diffusion of the pair of substitutional Cl and a vacancy on Si sites in bulk tetragonal MoSi2 by r²SCAN (remark: this method missed its lab check) -> migration barrier 1.52 eV
amorphous InGaZnO4 with 6.9 OH/nm², loss peak (mostly the antisymmetric deformation of CH3 bonded to Sn; the higher in wavenumber of 2 such) in the infrared difference spectrum (after less before, reacting groups only, field normal to the surface, 20 cm-1 line width) of the step O-SnMe3* + H2O → O-SnMe2(OH)* + CH4 (earlier: SnMe4 binds at O-H and loses Me as CH4), in-plane cell area of 1.2 nm² by r2SCAN+rVV10 (remark: not checked against measurements; one small patch, and a learned potential made the glass; the product may have lower forms) -> infrared intensity lost (per cell, as that of one line of the same height) 1.7 km/mol
AlH(CH3)2* dissociation to Al(CH3)2* and H* on the Al/Rh-terminated RhAl(110) surface at a preadsorbed CH3 coverage of 7.9 nm⁻², in-plane cell area 1.01 nm² by rev-vdW-DF2 (remark: the surface itself rearranges; the layer rearranges into a higher form than its reference, and a lower one may exist) -> Al-H distance in the transition state (breaking bond) 2.61 Å, magnitude of the transition state's imaginary frequency (rigid slab) 478 cm-1, net Bader charge on the adsorbate in the transition state 0.35 e, zero-point correction to the forward barrier 0.02 eV
amorphous InGaZnO_x (In/Ga/Zn molar ratio 2/1/1), O atom (bonded to 1 In, 2 Ga and 1 Zn; 2.91 Å from the defect) at interstitial H (charge -1; as H on metal; nearest metals In at 1.8 Å, In at 1.9 Å, Zn at 2.7 Å, Zn at 3.0 Å and In at 3.2 Å) by HSE06 on r2SCAN geometries (remark: such values missed their lab check; a learned potential made the glass; usually not the lowest form at this charge) -> quadrupole coupling C_Q of ¹⁷O -1.20 MHz
SiOₓ glass (x = 1.5, simulated as Si44O66), reaction Si-O + HCl → Si-Cl + H-O of one molecule with one Si-O bond, for one 1.63 Å Si–O bond selected for low product energy, attacked Si coordinated by 4 O, leaving O by 2 Si, Si–O–Si angle 153° by r2SCAN+rVV10 (remark: not checked against measurements; the glass is a bond-switching model) -> energy of the molecule beside the bond before it reacts (relative to the free gas and the empty glass) -0.10 eV
isolated Cl adatom on single-layer hexagonal BN by r2SCAN+rVV10 (remark: not checked against measurements) -> adsorption energy from the free atom (negative if bound) -0.640 eV
4H-SiC, Hg-on-Si substitution (HgSi), 4H polytype, charge -1, spin 1/2, on the hexagonal site of Si, about C1 symmetry, nucleus: C with 4 Si at 1.87 to 1.89 Å, 6.41 Å from the atom with the most spin by DD-PBE0 on HSE06 geometries -> isotropic ¹³C hyperfine coupling a 8.63 MHz, axial ¹³C hyperfine coupling b (A∥ = a + 2b) 6.45 MHz, net spin on the atom (in its Voronoi cell) 0.055 electrons
gaseous GeH3I, name: iodogermane by binary-encounter-Bethe (BEB) theory on G0W0 levels//ωB97X-D3(BJ) (remark: not checked against measurements) -> electron energy at the peak of the ionization cross section 54 eV
Al2SbAs [P-4m2], P-on-Al substitution (PAl), ordered alloy, at the chemical-potential limit that minimizes the defect formation energy, μ_P = -0.98 eV and μ_Al = -0.48 eV referenced to the elements by r2SCAN+rVV10 with HSE06 band edges (remark: not checked against measurements) -> formation energy with Fermi level at valence band top (charge +2) 1.84 eV, formation energy with Fermi level at valence band top (charge +1) 2.15 eV, formation energy with Fermi level at valence band top (charge 0) 2.86 eV, formation energy with Fermi level at valence band top (charge -2) 6.37 eV, formation energy with Fermi level in mid gap 2.82 eV
Ga-Zn-O in the amorphous phase (Ga:Zn at. ratio 1:1), Ga atom (bonded to 4 O at 1.82 to 1.88 Å) (the higher in coupling of 2 such), undefected host, quenched structure no. 3 by LAK on r2SCAN geometries (remark: such values missed their lab check; a learned potential made the glass) -> quadrupole coupling C_Q of ⁷¹Ga 13.7 MHz
anatase (TiO2), N–N defect pair (NO–NO), charge -1, spin 1/2, about C1 symmetry, nucleus: O with 3 Ti at 1.89 to 2.02 Å, 2.8 Å from the atom with the most spin by HSE06 (remark: this charge is never the stable one) -> principal ¹⁷O hyperfine value (smallest in size) -5.60 MHz, principal ¹⁷O hyperfine value (middle in size) -5.62 MHz, principal ¹⁷O hyperfine value (largest in size) -16.0 MHz, core-polarization part of the isotropic ¹⁷O hyperfine coupling 2.69 MHz
In-Zn-O in the amorphous phase (In:Zn at. ratio 1:2), O atom (bonded to 2 In and 2 Zn; 2.98 Å from the defect) at an O vacancy (charge +2; the missing O was bonded to 2 In and 2 Zn; nearest metals Zn at 2.2 Å, In at 2.5 Å, Zn at 2.6 Å, In at 2.6 Å and Zn at 3.3 Å) by r²SCAN (remark: such values missed their lab check; a learned potential made the glass) -> quadrupole coupling C_Q of ¹⁷O 2.64 MHz, field-gradient asymmetry η 0.38
initially clean Si(111)-(2×2) adatom–rest-atom surface after adsorption of 11.7 Cl atoms per nm², reaction Cl(g) → Cl(surface), surface area of 1.53 nm² per cell by rev-vdW-DF2//r2SCAN+rVV10 (remark: r2SCAN+rVV10 missed its lab check on metals; a rebuilt layer, which a real surface needn't reach) -> mean reaction energy (from zero up to this coverage) -3.60 eV
electron-impact ion-pair formation from gas-phase WCl4(OH) giving WCl3(OH)⁺ and Cl⁻ by CCSD(T)//ωB97X-D3(BJ) (remark: not checked against measurements) -> thermochemical threshold energy at 0 K 7.32 eV
the reaction CCCH(O)O* → CCCHO* + O* on Ir(100) by optB88-vdW//rev-vdW-DF2 (remark: the same calculation in rev-vdW-DF2 missed its lab check) -> activation barrier from the adsorbed reactant 0.15 eV
In-Ga-O in the amorphous phase (In:Ga at. ratio 3:1), O atom (bonded to 4 In; 2.67 Å from the defect) (the lower in coupling of 2 such) at an O vacancy holding two H (charge 0; as two H on metals; the missing O was bonded to 3 In and 1 Ga; nearest metals In at 2.1 Å, Ga at 2.2 Å, In at 2.3 Å, In at 2.4 Å and In at 3.3 Å) by r²SCAN (remark: such values missed their lab check; a learned potential made the glass) -> quadrupole coupling C_Q of ¹⁷O 2.16 MHz, field-gradient asymmetry η 0.76
otherwise H-terminated (111) face of diamond, reaction CH3* + H* → CH4(g) (recombinative desorption) at two neighbouring top atoms (C-CH3 and C-H), in-plane supercell area of 0.88 nm² by transition-state theory on HSE06-D3(BJ)//r2SCAN+rVV10 (remark: r2SCAN+rVV10 missed its lab check on barriers; a spin crossing wasn't calculated) -> log10 of the rate constant of crossing the barrier in s⁻¹ (700 °C) -3.3, log10 of the rate constant of crossing the barrier in s⁻¹ (900 °C) 0.0, log10 of the rate constant of crossing the barrier in s⁻¹ (1100 °C) 2.3
amorphous SiO2 with a free OH density of 1.4 nm⁻², etch step (*O)SiF3 + HF(g) + HF(g) → *OH + HF(g) + SiF4(g) (HF breaking the last Si-O back bond, with a second HF as the proton's relay; once the site has reacted with 2 HF), reaction site: Si, initial bonds to F: 1.56, 1.57 and 1.58 Å, to O: 1.59 Å, bond broken: 1.59 Å, cell area: 1.45 nm² by HSE06-D3(BJ)//r2SCAN+rVV10 (remark: r2SCAN+rVV10 missed its lab check on barriers; a higher saddle may lie on the way; one patch of a glass that a learned potential made; one site of one small amorphous model; the surface is metastable, as it has a lower form) -> activation barrier (from the adsorbed state) 1.15 eV, transition-state energy (relative to the separated reactants) 0.02 eV, reverse barrier (from the adsorbed products) 0.78 eV, overall barrier (largest rise from any state to a later one, desorption included) 1.24 eV
elementary step *CH3CH2OH → *CH2CH2OH + *H on Ru(0001) in the presence of 1.9 adsorbed MeCp per nm², in-plane cell area 1.59 nm² by RPBE//rev-vdW-DF2 (remark: the reactant is unbound in this method, so this means little) -> activation barrier from the adsorbed reactant 1.16 eV
In-Zn-O in the amorphous phase (In:Zn at. ratio 1:3), Zn atom (bonded to 4 O; 2.75 Å from the defect) (the lower in shift of 2 such) at interstitial H (charge -1; as a hydroxyl; nearest metals Zn at 2.4 Å, Zn at 2.4 Å, Zn at 2.7 Å, Zn at 2.8 Å and Zn at 2.9 Å) by r²SCAN (remark: not checked against measurements; a learned potential made the glass; it may ionize in a larger cell; metals trap two of the electrons, and in HSE06 such forms are almost never as stable as charge +1; includes a lasting rearrangement of the glass; without the cell's charged background, about 0.2 eV higher per unit of positive charge; with the core hole its sign may differ) -> initial-state Zn 1s binding-energy shift (relative to its element's mean in the defect-free film) -0.20 eV, initial-state Zn 1s binding-energy shift (relative to the same atom without the defect) -0.27 eV
TiC [Fm-3m], Ir migration by the vacancy mechanism, on Ti's site, paired with a vacancy of Ti by RPBE on r2SCAN geometries (remark: not checked against measurements) -> solute-vacancy binding energy (positive if they attract) 0.83 eV
monoclinic HfO2 [P21/c], Si–Sr defect pair (SiHf–SrHf), charge -1, spin 1/2, about C1 symmetry, nucleus: O with 1 Si at 1.73 Å, 1 Hf at 2.26 Å and 1 Sr at 2.61 Å, 2.08 Å from the atom with the most spin by r2SCAN on HSE06 geometries (remark: this charge is never the stable one; in a test radical the isotropic part was over 25% off the all-electron value) -> isotropic ¹⁷O hyperfine coupling a -98.6 MHz, axial ¹⁷O hyperfine coupling b (A∥ = a + 2b) -73.7 MHz
Mn at the Ir(111)/TiN(111) coincidence interface with N-terminated TiN, 1 solute per 1.02 nm², 16:13 surface unit cell match, twist angle 13.9°, TiN strain 0.8% and 0.8% by PBEsol (remark: the same calculation in r2SCAN missed its lab check; an idealized interface, with no sites tried inside the TiN) -> Rice-Wang change in the work of separation per solute atom (negative if embrittling) (solute on the TiN fracture surface) 0.65 eV
WC [P-6m2], additional atom of silver, in a C site, the original C pushed off it by r²SCAN -> Bader charge of Ag -0.41 e, magnetic moment of Ag 0 μB, relaxation volume 19.7 Å³, shortest Ag-C distance 2.02 Å, shortest Ag-W distance 2.34 Å